1. ZrSi<sub>2</sub> (space group #63), He bound to the Si vacancy, lowest-energy Si site, He coordinated by 4 Zr and 6 Si: r²SCAN shortest helium-zirconium distance 2.66 Å, shortest helium-silicon distance 2.73 Å, He offset from the closest perfect-lattice Si position (a vacancy) 0.77 Å